Mn13Fe3 (No. 38), -2.4% biaxial strain in the (100) plane
functional: r2SCAN meta-GGA
remark: doubtful: it relaxed to a cell whose proportions differ from the given one's by over 8%
density of states within about 0.4 eV of the Fermi level: 0.738 states/eV per atom
spin polarisation near the Fermi level: -50.69 %
largest spin moment on one atom: 3.752 μB
energy relative to the unstrained cell: 38.24 meV/atom
mean in-plane stress, positive in tension: -8.149 GPa

In7P6Sb (Cm)
functional: GW (G0W0@HSE06)
computed band gap: 0.94 eV

Cd3ZnSeTe3 (P3m1)
functional: r2SCAN meta-GGA
lattice constant a: 4.478 Å
lattice constant c: 14.75 Å
density: 5.603 g/cm³
mean distance to the nearest neighbour: 2.706 Å

InSeO3F (No. 2)
functional: DFT (PBEsol)
electron effective mass: 0.71 m_e

Ta4Mo3 (No. 160)
functional: r2SCAN meta-GGA
density of states within about 0.2 eV of the Fermi level: 0.815 states/eV per atom
energy relative to the C2/m structure: 65.15 meV/atom

WIr2Co (No. 38)
functional: DFT (PBEsol)
density of states within about 0.2 eV of the Fermi level: 0.667 states/eV per atom
spin polarisation near the Fermi level: 2.47 %
shear modulus (Hill average): 184.3 GPa
Young's modulus (Hill average): 470.5 GPa
largest spin moment on one atom: 0.536 μB
Poisson's ratio (Hill average): 0.276

MgHg2Be2Te5 (No. 160), at 3 GPa
functional: DFT (PBEsol)
hole mass (harmonic mean over directions): 0.258 m_e

KCuC2N2 (No. 166)
functional: r2SCAN meta-GGA
hole mass (harmonic mean over directions): 4.622 m_e